Relaxed structures from a DFT study of an As dangling bond (backed by two Ga and one In) near the interface of Al2O3 on In0.5Ga0.5As(110)

They can include metastable forms and reference structures, such as a clean host or a free molecule. Learned potentials proposed many of the starting structures, and made any amorphous part.

A reaction's end (Al60As54Ga30H5In24O90, charge +1), relaxed in r2SCAN:
263
Lattice="11.849 0 0 0 12.4576 0 0.4713 -0.3127 30.4117" pbc="T T T"
As 1.626 4.114 0.138
As 1.606 8.222 0.182
As 7.345 8.281 0.169
As 1.603 12.415 0.317
As 7.817 4.173 0.442
Ga 3.068 6.176 0.482
Ga 9.064 1.932 0.653
Ga 8.888 6.488 0.671
Ga 8.916 10.059 0.721
Ga 2.708 10.283 0.832
As 7.713 12.305 0.792
Ga 2.721 2.075 0.865
H 8.513 12.318 2.079
In 0.194 4.109 2.351
In 0.255 8.204 2.434
In 6.095 4.141 2.489
In 6.036 8.187 2.454
In 0.137 12.334 2.502
As 4.429 2.092 2.615
As 4.411 6.137 2.575
As 10.42 6.186 2.567
As 4.382 10.229 2.621
As 10.417 10.219 2.646
As 10.463 2.011 2.651
In 5.818 12.373 2.682
As 1.665 4.068 4.573
As 7.634 4.051 4.622
Ga 9.004 6.133 4.634
As 1.72 8.169 4.616
As 7.6 8.185 4.584
As 1.703 12.347 4.629
Ga 3.035 2.003 4.686
Ga 8.971 1.964 4.666
Ga 3.1 6.102 4.653
Ga 3.044 10.257 4.706
Ga 8.96 10.258 4.654
As 7.573 12.346 4.664
As 10.333 1.933 6.747
In 6.033 4.012 6.712
In 11.926 4.016 6.662
As 4.424 6.076 6.731
As 10.334 6.091 6.721
In 6.019 8.155 6.685
In 11.929 8.165 6.655
As 4.429 10.241 6.749
As 10.337 10.249 6.705
In 11.939 12.324 6.694
As 4.406 1.953 6.753
In 6.007 12.334 6.763
As 1.665 8.143 8.749
Ga 3.016 1.929 8.809
Ga 8.979 1.91 8.837
As 1.641 3.992 8.782
As 7.617 3.979 8.814
Ga 3.024 6.061 8.765
Ga 8.97 6.065 8.796
As 7.617 8.143 8.774
Ga 3.035 10.216 8.792
Ga 8.975 10.225 8.765
As 1.67 12.297 8.793
As 7.613 12.3 8.83
As 4.431 6.024 10.798
In 6.011 8.106 10.844
In 11.911 8.118 10.82
As 4.427 10.187 10.842
As 10.31 10.206 10.839
As 4.381 1.891 10.889
In 6.005 3.939 10.883
In 11.914 3.956 10.888
As 10.315 6.033 10.888
In 5.987 12.291 10.881
In 11.931 12.273 10.878
As 10.308 1.879 10.963
Ga 3.105 6.004 12.85
Ga 8.857 10.221 12.837
As 1.713 3.953 12.944
Ga 8.918 6 12.94
As 1.715 8.06 12.853
Ga 3.079 10.134 12.898
As 1.732 12.219 12.939
Ga 3.056 1.875 12.985
Ga 8.908 1.858 13.044
As 7.546 3.938 13.028
As 7.574 8.09 12.953
As 7.473 12.275 13.037
In 11.829 8.056 14.793
As 10.281 10.118 14.795
In 11.886 12.167 14.915
As 10.316 5.943 14.976
As 4.377 6.006 14.972
As 4.369 10.07 15.021
As 4.38 1.883 15.143
As 10.484 1.877 15.063
In 12.046 3.977 15.067
In 6.02 8.034 15.067
In 6.001 3.916 15.166
In 5.906 12.189 15.208
H 8.614 0.084 15.775
Ga 2.598 6.333 16.648
Ga 2.68 9.908 16.799
Ga 8.977 10.004 16.855
Ga 2.794 1.973 17.035
As 1.644 12.217 17
As 7.86 12.217 17.048
As 7.947 3.664 17.09
Ga 9.036 5.889 17.086
As 1.038 8.131 17.096
As 7.582 7.913 17.218
As 1.527 4.186 17.326
Ga 9.812 1.86 17.45
O 3.586 6.704 18.241
H 3.474 9.509 18.206
O 10.378 10.053 18.256
H 7.237 3.742 18.428
O 10.963 2.936 18.533
O 3.425 1.509 18.91
O 9.995 5.579 18.892
O 10.475 0.61 18.971
O 5.003 4.165 19.116
Al 11.028 11.44 19.139
Al 11.43 4.566 19.199
Al 2.15 0.195 19.333
Al 3.843 5.423 19.398
Al 3.885 8.051 19.368
Al 7.091 8.53 19.631
O 5.291 9.16 19.554
O 8.093 9.977 19.637
Al 9.796 9.195 19.717
O 0.802 11.265 19.792
O 8.824 7.76 19.893
Al 11.228 1.919 20.023
Al 4.041 2.789 19.977
O 6.316 11.713 19.979
O 2.814 4.204 20.225
O 3.26 11.321 20.191
O 1.148 1.428 20.297
Al 9.017 6.119 20.275
O 2.305 8.426 20.293
Al 4.944 10.713 20.341
O 5.96 2.394 20.416
Al 6.266 4.116 20.375
O 0.704 5.752 20.393
O 4.567 6.699 20.419
O 7.366 5.486 20.513
Al 1.93 10.16 20.528
O 11.334 8.639 20.646
O 10.109 10.849 20.726
Al 6.349 0.774 20.778
O 10.975 3.678 20.806
Al 8.164 11.278 20.76
Al 0.82 7.469 20.868
O 8.089 0.614 21.088
O 6.758 8.037 21.397
Al 1.696 4.691 21.506
Al 5.92 6.448 21.561
O 10.696 1.237 21.68
O 3.583 2.231 21.664
Al 1.901 1.862 21.825
O 5.428 4.628 21.865
O 9.845 6.013 21.889
Al 11.23 10.043 21.951
O 5.26 0.471 22.067
O 5.032 10.271 22.093
Al 9.04 1.484 22.24
O 1.242 10.035 22.151
Al 10.218 4.286 22.285
O 7.795 10.575 22.379
O 1.18 3.279 22.539
O 8.763 3.213 22.621
Al 6.501 9.331 22.555
O 2.655 5.527 22.712
O 0.599 7.141 22.685
O 1.451 0.569 22.973
Al 4.844 2.038 23
Al 10.663 7.233 23.008
Al 11.503 0.492 23.067
O 5.205 6.697 23.144
O 10.454 8.963 23.146
Al 4.781 11.671 23.245
Al 4.36 5.116 23.335
O 11.068 11.313 23.285
O 8.968 0.507 23.713
O 11.16 4.465 23.747
Al 1.996 9.735 23.721
O 2.916 8.253 23.831
O 6.472 2.024 23.884
Al 1.991 6.697 23.916
O 4.303 3.493 24.035
Al 7.983 11.46 23.957
Al 7.607 3.364 24.125
O 3.248 10.952 24.141
O 4.111 0.798 24.151
O 6.169 8.817 24.183
O 6.282 11.751 24.186
Al 0.497 3.074 24.324
O 11.207 1.637 24.366
Al 4.554 7.731 24.402
Al 2.374 0.642 24.505
O 10.169 6.806 24.635
Al 10.739 10.101 24.583
O 6.924 4.82 24.653
O 3.638 6.097 24.909
O 0.719 9.748 24.904
O 8.883 10.328 24.945
O 2.094 2.316 24.967
Al 9.529 1.348 25.238
Al 6.016 0.713 25.293
Al 11.269 5.417 25.285
O 8.84 2.987 25.354
O 0.942 6.475 25.395
Al 3.724 2.881 25.584
O 12.123 3.916 25.883
Al 6.583 8.586 25.901
O 2.085 -0.132 26.049
O 7.746 0.523 25.958
Al 3.357 11.095 25.98
O 7.554 7.087 26.064
O 4.847 8.259 26.122
Al 9.304 7.111 26.166
O 5.031 1.874 26.339
Al 6.876 5.389 26.287
O 4.964 11.559 26.308
O 10.793 10.389 26.354
Al 3.81 5.689 26.648
O 3.019 4.068 26.749
O 10.224 5.722 26.77
O 2.543 9.782 26.823
Al 0.671 10.017 26.765
Al 9.011 10.172 26.782
O 10.115 1.488 26.884
O 7.162 9.899 26.923
O 5.402 5.522 27.085
Al 9.012 3.128 27.159
Al 1.21 6.896 27.152
Al 1.352 3.741 27.288
O 9.474 8.447 27.297
O 2.929 7.041 27.435
O 7.761 4.389 27.482
Al 3.765 8.641 27.515
O 12.169 8.352 27.584
Al 7.948 0.411 27.729
Al 5.785 10.812 27.698
Al 1.78 0.382 27.829
O 0.966 2.034 27.821
O 0.769 5.352 27.963
O 0.51 11.524 27.957
O 9.105 11.537 27.979
Al 4.977 1.288 28.094
O 6.307 -0.043 28.302
O 3.413 0.618 28.271
Al 11.108 1.922 28.256
O 8.058 2.065 28.261
O 10.429 3.575 28.322
Al 10.882 5.279 28.363
O 4.761 9.661 28.479
Al 10.689 8.317 28.635
Al 6.969 3.396 28.848
Al 10.745 11.543 28.806
O 5.443 2.659 29.016
O 10.525 6.669 29.364
O 10.709 0.773 29.516
O 10.595 9.873 29.506
H 4.609 5.872 29.747

A reaction's end (Al60As54Ga30H5In24O90, charge +1), relaxed in r2SCAN:
263
Lattice="11.849 0 0 0 12.4576 0 0.4713 -0.3127 30.4117" pbc="T T T"
As 1.632 4.09 0.121
As 1.603 8.207 0.178
As 7.338 8.219 0.178
As 1.597 12.405 0.315
As 7.816 4.068 0.403
Ga 3.07 6.165 0.463
Ga 8.868 6.398 0.65
Ga 9.06 1.831 0.654
Ga 8.911 9.988 0.733
Ga 2.705 10.268 0.823
As 7.694 12.234 0.795
Ga 2.726 2.064 0.875
H 8.487 12.236 2.087
In 0.207 4.105 2.342
In 0.255 8.192 2.434
In 6.109 4.135 2.48
As 4.426 6.138 2.549
As 10.418 6.171 2.545
In 6.042 8.192 2.468
In 0.152 12.328 2.511
As 10.476 2.002 2.628
As 4.437 2.099 2.618
As 4.39 10.239 2.602
As 10.43 10.215 2.639
In 5.825 12.381 2.712
As 1.683 4.112 4.563
As 7.66 4.1 4.605
Ga 3.121 6.144 4.639
Ga 9.032 6.18 4.631
As 1.736 8.21 4.609
As 7.629 8.233 4.579
As 1.727 12.392 4.627
Ga 8.997 2.014 4.656
Ga 3.056 2.052 4.697
Ga 3.065 10.299 4.693
Ga 8.989 10.306 4.661
As 7.601 12.396 4.673
In 0.125 -0.037 6.701
As 10.367 2.03 6.73
In 0.117 4.109 6.67
In 6.071 4.107 6.708
As 4.46 6.169 6.712
As 10.371 6.184 6.716
In 6.06 8.243 6.687
In 0.119 8.256 6.672
As 4.47 10.33 6.719
As 10.373 10.342 6.707
In 6.046 -0.032 6.784
As 4.448 2.045 6.751
As 1.728 -0.023 8.781
As 7.657 -0.017 8.847
Ga 3.079 2.065 8.822
Ga 9.024 2.055 8.829
As 1.706 4.128 8.773
As 7.661 4.126 8.804
Ga 3.081 6.2 8.762
Ga 9.026 6.203 8.807
As 1.717 8.28 8.757
As 7.665 8.276 8.769
Ga 3.089 10.352 8.764
Ga 9.016 10.363 8.776
As 4.465 6.212 10.811
In 6.067 8.28 10.845
In 11.98 8.313 10.846
As 4.488 10.369 10.799
As 10.373 10.383 10.837
In 6.051 0.011 10.924
In 11.989 -0.002 10.864
As 4.454 2.076 10.907
As 10.382 2.071 10.926
In 6.072 4.14 10.893
In 11.997 4.132 10.888
As 10.402 6.214 10.89
Ga 3.092 6.272 12.847
As 1.771 -0.008 12.93
As 1.745 8.348 12.906
As 7.653 8.282 12.938
Ga 3.171 10.394 12.867
Ga 8.962 10.398 12.865
As 7.623 0.026 13.029
Ga 3.136 2.07 13.013
Ga 9.002 2.065 13.011
As 1.782 4.158 12.955
As 7.664 4.166 13.005
Ga 9.043 6.238 12.97
In 11.895 -0.017 14.883
As 4.373 6.278 14.929
As 10.306 10.383 14.892
As 4.636 10.475 14.854
In 5.967 4.203 15
As 10.468 6.243 15.031
In 6.05 8.299 15.018
In 11.989 8.406 14.986
As 4.506 2.072 15.147
As 10.451 2.142 15.098
In 12.079 4.171 15.051
In 6.29 0.08 15.32
Ga 2.676 6.508 16.707
Ga 3.139 10.385 16.745
As 1.717 -0.033 16.895
Ga 8.926 10.377 16.929
Ga 2.905 2.072 17.04
Ga 9.119 6.221 17.084
As 7.607 8.273 17.154
As 1.483 8.566 17.173
As 1.564 4.28 17.315
As 7.306 4.566 17.276
Ga 9.863 1.517 17.433
As 7.832 0.092 17.523
H 6.322 5.695 17.525
H 4.119 10.576 17.99
O 10.288 9.954 18.334
O 3.63 6.614 18.363
O 10.677 2.922 18.666
O 10.122 5.69 18.804
O 10.754 0.507 18.881
O 3.493 1.469 18.916
Al 11.511 4.609 19.068
O 4.971 4.115 19.2
Al 10.985 11.294 19.245
Al 2.187 0.142 19.252
H 9.231 3.469 19.407
Al 3.717 5.26 19.473
Al 3.804 7.83 19.611
Al 9.675 8.862 19.623
O 5.144 8.971 19.57
Al 6.736 3.902 19.664
Al 7.006 8.421 19.655
O 0.821 11.181 19.684
O 8.595 7.438 19.814
O 8.127 9.751 19.904
Al 11.345 1.836 19.985
Al 4.178 2.698 19.997
O 8.605 3.865 20.058
O 6.338 11.52 20.073
Al 8.841 5.748 20.211
O 3.232 11.298 20.25
O 1.237 1.339 20.297
O 6.047 2.317 20.274
O 2.739 4.031 20.291
O 0.82 5.84 20.268
O 2.263 8.418 20.349
Al 4.891 10.601 20.277
Al 1.899 10.153 20.539
O 11.16 8.541 20.649
Al 6.382 0.677 20.719
O 6.957 5.415 20.709
O 4.331 6.482 20.667
O 11.479 3.767 20.816
O 10.108 10.939 20.813
Al 0.743 7.469 20.858
Al 8.187 11.169 20.887
O 8.103 0.514 21.107
Al 1.431 4.519 21.415
O 6.623 8.027 21.468
O 10.722 1.227 21.628
Al 5.843 6.459 21.583
O 3.736 2.238 21.715
Al 2.063 1.765 21.794
O 9.797 5.893 21.81
O 5.252 0.367 22.016
Al 11.101 9.985 21.963
O 1.123 9.954 22.118
O 4.936 10.15 22.059
Al 9.033 1.412 22.241
Al 10.342 4.22 22.177
O 7.754 10.577 22.532
O 1.289 3.08 22.586
Al 6.455 9.352 22.626
O 9.022 3.131 22.671
O 0.458 7.147 22.659
O 2.364 5.369 22.778
O 1.569 0.432 22.906
Al 11.608 0.407 22.94
Al 10.507 7.167 22.941
Al 4.966 1.91 23.007
Al 4.695 11.566 23.132
O 5.094 6.234 23.163
O 10.331 8.909 23.159
O 11.073 11.274 23.323
O 6.647 2.134 23.41
O 11.296 4.435 23.648
Al 3.91 4.989 23.58
Al 1.9 9.624 23.672
O 8.996 0.488 23.784
O 2.843 8.124 23.761
Al 1.751 6.665 23.878
Al 7.76 3.319 24.004
O 4.353 3.393 24.094
O 6.03 8.556 24.146
O 3.151 10.854 24.108
O 4.168 0.673 24.186
O 6.095 11.502 24.187
Al 7.869 11.542 24.184
O 11.387 1.552 24.275
Al 0.616 3.017 24.267
Al 4.464 7.528 24.371
Al 2.387 0.516 24.5
O 7.162 4.773 24.603
O 10.065 6.676 24.574
Al 10.652 10.049 24.589
O 0.657 9.625 24.898
O 2.147 2.189 24.992
O 3.433 6.006 24.974
O 8.807 10.27 24.983
Al 9.83 1.382 25.102
Al 11.2 5.301 25.229
O 8.894 2.855 25.328
O 0.814 6.415 25.402
Al 5.66 0.202 25.51
Al 3.742 2.739 25.65
O 12.099 3.801 25.831
O 7.432 0.141 25.904
Al 6.462 8.416 25.898
Al 3.199 10.876 25.944
O 2.044 -0.259 26.043
O 7.469 6.964 26.091
Al 9.224 6.979 26.117
O 4.726 8.077 26.121
Al 6.878 5.233 26.227
O 4.973 1.657 26.393
O 10.724 10.241 26.375
O 4.799 11.293 26.377
Al 3.718 5.545 26.702
O 10.147 5.586 26.716
O 10.091 1.269 26.81
O 2.963 3.919 26.784
O 2.442 9.588 26.835
Al 0.58 9.851 26.776
Al 8.922 10.017 26.78
O 5.336 5.265 26.89
O 7.046 9.726 26.924
Al 8.934 2.959 27.109
Al 1.111 6.754 27.166
Al 1.279 3.598 27.275
O 9.392 8.299 27.272
O 7.704 4.229 27.464
O 2.833 6.868 27.492
Al 3.664 8.464 27.549
Al 7.823 0.213 27.639
O 12.081 8.205 27.604
Al 1.722 0.243 27.841
O 0.902 1.896 27.801
Al 5.696 10.598 27.777
O 0.671 5.198 27.944
O 0.458 11.381 27.945
O 9.003 11.387 27.96
Al 4.916 1.151 28.181
Al 11.042 1.755 28.205
O 7.966 1.871 28.151
O 10.352 3.404 28.241
O 6.197 -0.225 28.316
O 3.35 0.496 28.283
Al 10.775 5.123 28.314
O 4.669 9.45 28.534
Al 10.585 8.178 28.625
Al 6.95 3.233 28.838
Al 10.666 11.404 28.756
O 5.413 2.527 29.065
O 10.444 6.517 29.326
O 10.648 0.628 29.472
O 10.528 9.747 29.475
H 4.591 5.858 29.696

A reaction's end (Al60As54Ga30H5In24O90, charge +1), relaxed in r2SCAN:
263
Lattice="11.849 0 0 0 12.4576 0 0.4713 -0.3127 30.4117" pbc="T T T"
As 1.622 4.107 0.113
As 1.582 8.219 0.162
As 7.322 8.231 0.158
As 1.58 12.422 0.311
As 7.801 4.094 0.392
Ga 3.054 6.183 0.457
Ga 9.045 1.856 0.632
Ga 8.857 6.416 0.638
Ga 8.895 9.998 0.716
Ga 2.696 10.281 0.784
As 7.688 12.252 0.783
Ga 2.712 2.079 0.862
H 8.485 12.258 2.072
In 0.184 4.124 2.323
In 6.079 4.156 2.443
In 0.233 8.212 2.413
In 6.017 8.208 2.442
As 4.398 6.159 2.546
As 10.399 6.191 2.536
In 0.124 12.342 2.495
As 10.455 2.021 2.609
As 4.415 2.115 2.607
As 10.404 10.229 2.629
As 4.365 10.255 2.579
In 5.801 12.396 2.674
As 1.656 4.132 4.545
As 7.567 -0.041 4.643
Ga 8.962 2.034 4.617
As 7.627 4.12 4.566
Ga 3.09 6.166 4.626
Ga 8.997 6.199 4.604
As 1.707 8.231 4.59
As 7.594 8.253 4.561
Ga 8.951 10.326 4.638
As 1.695 12.408 4.614
Ga 3.023 2.068 4.677
Ga 3.035 10.319 4.666
In 6.025 4.125 6.647
In 11.923 4.132 6.637
In 11.922 8.28 6.637
In 6.011 -0.014 6.748
In 11.932 -0.021 6.68
As 10.331 2.049 6.686
As 4.408 2.06 6.734
As 4.423 6.192 6.697
As 10.327 6.207 6.69
In 6.022 8.265 6.664
As 4.433 10.351 6.698
As 10.328 10.362 6.687
As 7.615 4.144 8.736
As 1.665 4.151 8.739
Ga 3.022 6.233 8.729
As 1.669 8.311 8.72
Ga 3.043 10.378 8.734
As 1.676 -0.005 8.769
As 7.617 0 8.813
Ga 3.026 2.08 8.797
Ga 8.977 2.075 8.764
Ga 8.972 6.229 8.767
As 7.605 8.303 8.764
Ga 8.977 10.378 8.756
As 10.355 2.091 10.838
In 5.963 4.17 10.766
In 11.959 4.16 10.848
As 10.368 6.242 10.831
As 4.393 6.25 10.782
In 5.994 8.322 10.841
In 11.961 8.326 10.825
As 4.404 10.419 10.793
As 10.338 10.392 10.819
In 5.997 0.035 10.874
In 11.948 0.009 10.86
As 4.38 2.084 10.89
Ga 8.895 2.152 12.826
As 7.586 4.239 12.821
Ga 8.892 10.434 12.816
As 1.733 4.151 12.929
Ga 3.102 6.232 12.873
Ga 9.009 6.286 12.892
As 1.753 8.338 12.877
As 7.59 8.316 12.928
Ga 3.096 10.422 12.877
As 1.623 0.053 13.012
As 7.567 0.072 12.97
Ga 3.084 2.072 13.021
As 4.577 10.436 14.847
As 10.477 6.378 14.917
In 12.011 8.513 14.934
As 10.226 10.412 14.858
In 11.678 0.096 15.001
In 6.102 4.068 14.965
In 12.011 4.27 15.005
As 4.42 6.162 14.956
In 6.011 8.242 15.039
As 10.076 2.466 15.054
As 4.466 2.044 15.15
In 6.241 0.032 15.27
As 8.294 3.586 16.6
Ga 2.658 6.471 16.684
Ga 3.042 10.38 16.713
As 1.599 -0.009 16.907
Ga 9.109 5.942 16.914
Ga 8.925 10.186 16.934
Ga 2.815 2.09 17.021
As 1.45 8.533 17.145
As 7.611 8.014 17.167
As 1.492 4.293 17.281
As 7.789 -0.123 17.435
H 6.22 5.913 17.51
Ga 9.659 1.528 17.59
H 6.07 5.203 17.686
H 3.995 10.616 17.956
O 3.586 6.603 18.349
O 10.332 9.949 18.31
O 10.908 2.731 18.488
O 10.007 5.46 18.832
O 3.426 1.439 18.887
O 10.498 0.446 19.078
Al 11.398 4.386 19.069
O 5.062 4.024 19.162
Al 10.998 11.283 19.242
Al 2.149 0.112 19.279
Al 3.87 5.253 19.419
O 5.189 9 19.548
Al 3.885 7.821 19.589
Al 7.064 8.404 19.651
O 0.822 11.148 19.706
O 8.781 7.596 19.845
Al 9.756 9.047 19.752
O 8.081 9.823 19.778
Al 11.249 1.793 20.035
Al 4.093 2.64 19.99
O 6.315 11.525 20.108
O 2.829 4.048 20.203
Al 9.043 5.966 20.231
O 3.227 11.245 20.245
O 1.166 1.301 20.309
Al 4.893 10.578 20.334
O 5.979 2.231 20.405
O 0.777 5.689 20.422
O 2.322 8.343 20.361
Al 6.291 3.951 20.46
O 7.404 5.311 20.526
O 4.576 6.487 20.525
Al 1.908 10.083 20.54
O 11.076 3.578 20.737
O 11.296 8.498 20.689
Al 6.343 0.622 20.846
O 10.109 10.716 20.795
Al 0.819 7.369 20.923
Al 8.127 11.144 20.878
O 8.084 0.477 21.151
O 6.734 7.926 21.436
Al 1.722 4.578 21.475
Al 5.962 6.299 21.642
O 10.684 1.145 21.703
O 3.629 2.163 21.699
Al 1.96 1.743 21.811
O 9.895 5.904 21.847
O 5.469 4.493 21.928
Al 11.188 9.913 22.008
O 5.148 0.309 22.05
O 4.97 10.085 22.091
Al 10.33 4.189 22.227
O 1.192 9.935 22.153
Al 9.006 1.381 22.29
O 1.222 3.156 22.511
O 7.766 10.519 22.521
O 8.901 3.147 22.593
Al 6.497 9.249 22.616
O 2.656 5.384 22.737
O 0.6 7.07 22.734
O 1.514 0.439 22.952
Al 11.563 0.37 23.015
Al 4.91 1.913 23.01
Al 10.652 7.123 23.011
O 5.205 6.549 23.207
O 10.415 8.85 23.203
Al 4.7 11.504 23.189
O 11.07 11.218 23.33
O 6.63 2.007 23.437
Al 4.361 4.967 23.372
O 11.252 4.388 23.706
Al 1.931 9.595 23.724
O 9.008 0.45 23.817
Al 1.982 6.564 23.938
O 2.893 8.138 23.859
Al 7.659 3.282 24.014
O 4.377 3.353 24.107
O 3.169 10.845 24.144
O 4.16 0.668 24.232
O 6.116 8.681 24.228
O 6.127 11.538 24.196
Al 7.883 11.491 24.193
O 11.358 1.558 24.309
Al 0.605 3.014 24.278
Al 4.528 7.605 24.434
Al 2.39 0.515 24.518
O 6.982 4.705 24.63
O 10.133 6.657 24.621
Al 10.676 10.016 24.624
O 3.595 5.971 24.935
O 0.677 9.637 24.935
O 2.136 2.201 24.955
O 8.831 10.236 25.007
Al 9.794 1.383 25.131
O 8.856 2.864 25.31
Al 11.258 5.292 25.275
O 0.917 6.353 25.413
Al 5.693 0.246 25.502
Al 3.744 2.74 25.627
O 7.464 0.15 25.935
O 12.124 3.784 25.863
Al 6.533 8.444 25.942
Al 3.236 10.901 25.984
O 2.063 -0.245 26.07
O 7.514 6.952 26.076
Al 9.267 6.97 26.15
O 4.797 8.117 26.178
Al 6.86 5.247 26.26
O 4.988 1.678 26.411
O 10.747 10.244 26.407
O 4.843 11.317 26.392
Al 3.777 5.546 26.665
O 10.096 1.328 26.83
O 2.998 3.921 26.778
O 10.193 5.584 26.753
Al 0.613 9.858 26.799
Al 8.952 10.026 26.817
O 2.477 9.605 26.866
O 5.377 5.332 27.049
O 7.091 9.741 26.995
Al 8.954 2.972 27.114
Al 1.166 6.748 27.17
Al 1.324 3.608 27.295
O 9.42 8.297 27.297
O 7.735 4.246 27.458
O 2.884 6.874 27.474
O 12.114 8.195 27.602
Al 3.704 8.475 27.577
Al 7.834 0.229 27.668
O 0.929 1.905 27.821
Al 5.717 10.621 27.806
Al 1.744 0.251 27.87
O 0.71 5.204 27.967
O 0.48 11.389 27.966
O 9.037 11.415 27.977
Al 4.933 1.165 28.188
Al 11.068 1.782 28.224
O 7.97 1.895 28.16
O 3.374 0.493 28.311
O 10.367 3.421 28.279
Al 10.819 5.129 28.349
O 6.218 -0.208 28.355
Al 10.628 8.181 28.636
O 4.677 9.488 28.578
Al 6.945 3.262 28.821
Al 10.691 11.419 28.773
O 5.419 2.543 29.08
O 10.472 6.527 29.353
O 10.665 0.648 29.484
O 10.547 9.754 29.483
H 4.595 5.885 29.718
